Q: What does DFT (PBEsol) give for a 2D sheet of HfTaSe4?
A: The energy of formation is -1.02 eV/atom.

Task: estimate the DFT-LDA result for Fe2Co3PtNi2 (space group Pmmm) (remark: doubtful: it includes the strain energy of another functional's geometry).
Answer: energy of formation -0.05 eV/atom

Task: estimate the DFT (r2SCAN) result for NaCuGaS3 (space group Imm2) (remark: doubtful: it includes the strain energy of another functional's geometry).
Answer: energy of formation -0.41 eV/atom

Task: estimate the DFT (PBEsol) result for LaYO3 (space group P3m1).
Answer: energy of formation -3.60 eV/atom

Q: What does DFT (r2SCAN) give for TaSiCSn (space group P3m1) (remark: doubtful: it includes the strain energy of another functional's geometry)?
A: The energy of formation is 0.57 eV/atom.

Q: What does DFT (PBE) give for CsLi3O2 (space group P-3m1)?
A: The energy of formation is -1.43 eV/atom.

Q: What does DFT (PBEsol) give for Sn3C9Si4 (space group P3m1)?
A: The energy of formation is 1.00 eV/atom.

Q: What does SevenNet-l3i5 (machine-learned potential) give for Fe5Co4Ni (space group P4/mmm)?
A: The energy of formation is -0.09 eV/atom.

Q: What does MACE-MPA-0+D3(BJ) (machine-learned potential) give for Na2Bi2SO3 (space group Imm2)?
A: The energy of formation is -1.31 eV/atom.

Task: estimate the PBEsol+D3(BJ) result for GaAlN2 (space group Cm) (remark: doubtful: it includes the strain energy of another functional's geometry).
Answer: energy of formation -1.04 eV/atom

Q: What does DFT (r2SCAN) give for Hg5S3Se2 (space group R3m)?
A: The energy of formation is -0.21 eV/atom.

Q: What does SevenNet-0 (machine-learned potential) give for NbNCl (space group Pmn21)?
A: The energy of formation is -1.04 eV/atom.

Task: estimate the DFT (PBE) result for Ta2O5 (space group Pmm2).
Answer: energy of formation -2.81 eV/atom
Experiment gives Ta2O5 (phase not stated) a formation enthalpy of -2090 kJ/mol (298 K).

Task: estimate the DFT (PBEsol) result for TaVMoO8 (space group P1) (P1 ordered phase, 80% dissimilar pairs).
Answer: energy of formation -2.35 eV/atom

Task: estimate the DFT (PBE) result for TaN (space group P63mc).
Answer: energy of formation -0.77 eV/atom
Measurements on TaN (hexagonal) find a formation enthalpy of -251 kJ/mol (298 K).

Q: What does r2SCAN+rVV10 give for Ta2WCN2 (space group Amm2) (remark: doubtful: it includes the strain energy of another functional's geometry)?
A: The energy of formation is -0.90 eV/atom.